Computed values

Ca₂NBr [R3̄m], (112̄0) slab, t_film = 3.7 Å; HSE06@PBE; E_vac − E_CBM 1.67 eV
Ga₂SeS, neutral Ga-site vacancy (V_Ga) (next to 1 Ga and 3 S) in a sheet, cell size N_atoms = 36; HSE06+D3(BJ) (remark: doubtful); E_vac − E_CBM 6.16 eV
In₃PAs₂ [C2], (100) slab, t_film = 18.9 Å; SCAN; E_vac − E_CBM 4.23 eV
Al₃PAsSb [Cm], (010) slab, t_film = 6.1 Å; r2SCAN; E_vac − E_CBM 5.10 eV
Ge₂Si [C2/m], (100) slab, H-passivated thin film, t = 5.9 Å; PBE; E_vac − E_CBM 3.04 eV
MoSSe [Cm], ultrathin sheet, 1-layer; rev-vdW-DF2; E_vac − E_CBM 4.23 eV
Bi₅SbTe₉ [Cm], ultrathin sheet, layer count 2; r2SCAN+D3(BJ) (remark: doubtful); E_vac − E_CBM 4.34 eV
1T-HfS₂, ultrathin sheet, layer count 2; LDA; E_vac − E_CBM 5.50 eV
Al₂SeS [R3m], ultrathin sheet, layer count 2; PBE0@PBE (remark: doubtful); E_vac − E_CBM 3.48 eV
SnGe5 [Imm2], (010) surface, 12.4 Å film, hydrogen-capped; PBEsol; E_vac − E_CBM 3.94 eV
CuInSe₂ [Pmn2₁], (100) slab, t_film = 6.2 Å; HSE06; E_vac − E_CBM 4.24 eV; vs experiment: CuInSe2 (I-42d): electron affinity 4.6 eV
AgCuBr₂ [P3m1], (112̄0) slab, t_film = 8.3 Å; PBE; E_vac − E_CBM 3.99 eV
In₂SeS [P3m1], ultrathin sheet, layer count 4; revPBE+D3(BJ) (remark: doubtful); E_vac − E_CBM 4.29 eV
HfTiO4 [P-421m], (100) surface, 9.5 Å film; PBE; E_vac − E_CBM 4.52 eV
CuPt-ordered GaAlAs₂ [R3m], (112̄0) slab, t_film = 16.0 Å; LDA; E_vac − E_CBM 4.46 eV
YTaO₄ [P2₁], (100) slab, t_film = 15.3 Å; PBEsol; E_vac − E_CBM 3.91 eV
Ge₃H, ultrathin sheet, Br substituted for the outermost H atoms; HSE06; E_vac − E_CBM 5.21 eV
scheelite-type BaWO₄ [I4₁/a], (001) slab, t_film = 9.7 Å; optB88-vdW; E_vac − E_CBM 2.38 eV
ZnGa₂S₄, substitutional Cu impurity at the Zn site (Cu_Zn) in a sheet, 1 out of 4; HSEsol; E_vac − E_CBM 4.90 eV
GeSi₄ [C2/m], (100) slab, H-passivated thin film, t = 16.9 Å; PBE; E_vac − E_CBM 3.76 eV
zinc-blende GaSb [F-43m], (110) surface, 8.6 Å film; HSE06; E_vac − E_CBM 3.71 eV; vs experiment: electron affinity 4.06 eV (single crystal, (110) face, photoelectric threshold minus gap)
In4Se3S [Cm], sheet, 1 layer; HSE06@PBE (remark: doubtful); E_vac − E_CBM 4.16 eV
Cd₂HgTe₃ [I4̄m2], (100) slab, t_film = 4.7 Å; PBE; E_vac − E_CBM 3.81 eV
alpha-SnO, ultrathin sheet, 1-layer; LDA; E_vac − E_CBM 2.49 eV; vs experiment: SnO (P4/nmm): electron affinity 3.8 eV (printed film about 4 nm thick, UPS)